Computed values

the reaction Ni(CH2CHCH2)Cp(g) + 4 N2H4(g) → Ni(s) + 8 HCN(g) + 9 H2(g) by optB88-vdW//rev-vdW-DF2 (remark: this method missed its lab check, putting depositions too far uphill) -> electronic reaction energy 7.44 eV, reaction free energy with each gas at 1 bar (200 °C) -2.94 eV, reaction free energy with each gas at 1 bar (300 °C) -4.60 eV, reaction free energy with each gas at 1 bar (400 °C) -6.28 eV
reaction Al(CH3CH(CH2)CH3)3(g) + 1/3 [CuI]3(g) → Cu(s) + Al(CH3CH(CH2)CH3)2I(g) + CH3C(CH2)CH3(g) + 1/2 H2(g) by rev-vdW-DF2 (remark: this method missed its lab check, putting depositions too far uphill) -> electronic reaction energy -0.30 eV, reaction free energy with each gas at 1 bar (200 °C) -1.25 eV, reaction free energy with each gas at 1 bar (300 °C) -1.42 eV, reaction free energy with each gas at 1 bar (400 °C) -1.60 eV
the reaction Sc(acac)3(g) + SiH3Cl(g) → ScSi(s) + 9/4 CH3C(O)CHCCH2(g) + 15/4 CO(g) + 19/4 H2(g) + HCl(g), acac: acetylacetonate by RPBE//rev-vdW-DF2 (remark: this method missed its lab check, putting depositions too far uphill) -> electronic reaction energy 13.67 eV, reaction free energy with each gas at 1 bar (200 °C) 5.45 eV, reaction free energy with each gas at 1 bar (300 °C) 4.01 eV, reaction free energy with each gas at 1 bar (400 °C) 2.56 eV
reaction Co(Me-amd)2(g) + 2 SiH4(g) → CoSi2(s) + 2 CH3CHNCH3(g) + 2 HCN(g) + 5 H2(g), Me-amd: N,N'-dimethylacetamidinate by RPBE//rev-vdW-DF2 (remark: this method missed its lab check, putting depositions too far uphill) -> electronic reaction energy 0.51 eV, reaction free energy with each gas at 1 bar (200 °C) -3.70 eV, reaction free energy with each gas at 1 bar (300 °C) -4.45 eV, reaction free energy with each gas at 1 bar (400 °C) -5.21 eV
reaction ZrCpCl3(g) + 99/16 [Al(CH3)2Cl]2(g) → ZrAl3(s) + 17/4 Al(CH3)2Cp(g) + 41/8 AlCl3(g) + 65/4 H2(g) by optB88-vdW//rev-vdW-DF2 (remark: this method missed its lab check, putting depositions too far uphill) -> electronic reaction energy 19.26 eV, reaction free energy with each gas at 1 bar (200 °C) 6.42 eV, reaction free energy with each gas at 1 bar (300 °C) 4.36 eV, reaction free energy with each gas at 1 bar (400 °C) 2.28 eV
overall reaction W(CH$_3$)$_6$(g) + 6 H$_2$O$_2$(g) → W(s) + 6 CO$_2$(g) + 15 H$_2$(g) by rev-vdW-DF2 (remark: this method missed its lab check, putting depositions too far uphill) -> electronic reaction energy -15.98 eV, reaction free energy with each gas at 1 bar (200 °C) -26.26 eV, reaction free energy with each gas at 1 bar (300 °C) -27.85 eV, reaction free energy with each gas at 1 bar (400 °C) -29.47 eV
reaction 2 MoOCl4(g) + Si2H6(g) → MoSi2(s) + MoO2Cl2(g) + 3 Cl2(g) + 3 H2(g) by rev-vdW-DF2 (remark: this method missed its lab check, putting depositions too far uphill) -> electronic reaction energy 4.33 eV, reaction free energy with each gas at 1 bar (200 °C) 2.01 eV, reaction free energy with each gas at 1 bar (300 °C) 1.57 eV, reaction free energy with each gas at 1 bar (400 °C) 1.13 eV
reaction 5 MoO2Cl2(g) + 18 SiH3N(CH3)2(g) → Mo5Si3(s) + 18 HN(CH3)2(g) + 5 SiCl2(g) + 10 SiO(g) + 18 H2(g) by r²SCAN+rVV10//rev-vdW-DF2 (remark: this method missed its lab check, putting depositions too far uphill) -> electronic reaction energy 20.38 eV, reaction free energy with each gas at 1 bar (200 °C) 3.28 eV, reaction free energy with each gas at 1 bar (300 °C) -0.25 eV, reaction free energy with each gas at 1 bar (400 °C) -3.75 eV